Calculated properties

zinc titanium oxide ZnTiO3 (Cmc21, no. 36), (110) surface, 11.8-Å-thick slab by WC -> computed smallest direct gap 2.913 eV [observed: bulk ZnTiO3 (R-3): band gap = 3.06 eV]
cerium nickel silicide CeNi2Si2 (I4/mmm, no. 139) by HISS -> computed band gap 0.00 eV [observed: band gap = 0 eV (a metal, no gap)]